Calculated properties

| formula | space group | system | method | remark | energy relative to the unstrained cell [meV/atom] | mean in-plane stress, positive in tension [GPa] |
|---|---|---|---|---|---|---|
| WMoS3Se | P3m1 | -1.5% biaxial strain in the (0001) plane | GFN1-xTB (tight binding) | doubtful: it relaxed to a cell whose proportions differ from the given one's by over 8% | 5.228 | -3.226 |